{"compound": "amorphous InGaZnO4", "system": "In atom (bonded to 5 O; 3.42 Å from the defect) at an O vacancy (charge +2; the missing O was bonded to 1 In, 1 Ga and 1 Zn; nearest metals Zn at 2.3 Å, In at 2.6 Å, Ga at 2.7 Å, Zn at 3.2 Å and In at 3.4 Å)", "method": "r2SCAN", "remark": "such values missed their lab check, which had only other elements; a learned potential made the glass", "quadrupole coupling constant C_Q of ¹¹⁵In [MHz]": 241, "asymmetry parameter η of the electric field gradient tensor": 0.26}